{"compound": "film of Hf(0001) on N-terminated MoN(11−20) (δ-MoN structure)", "method": "r2SCAN+rVV10", "equilibrium interfacial distance d0 [Å]": 0.84}
{"compound": "hexagonal WS2(0001)/pyroxene-type BiGaO3(010)", "method": "r2SCAN+rVV10 with HSE06 band edges", "ΔEv (WS2 relative to BiGaO3) [eV]": -0.04, "ΔEc (WS2 relative to BiGaO3) [eV]": -1.48}